First-principles data

At the PBEsol+DMFT level, RuRhCo (P3m1) shows a largest long-lived d-shell local moment in the paramagnetic state of 0.591 Bohr magnetons and a max. instantaneous d moment of 1.615 Bohr magnetons.
At the PBEsol+DMFT level, Cl on the S site (Cl$_{\mathrm{S}}$) (site 1 of 3) in La$_3$CrAlS$_7$ (P6$_3$) (1/14 substitution) shows a largest long-lived d-shell local moment in the paramagnetic state of 4.605 Bohr magnetons and a max. instantaneous d moment of 4.651 Bohr magnetons.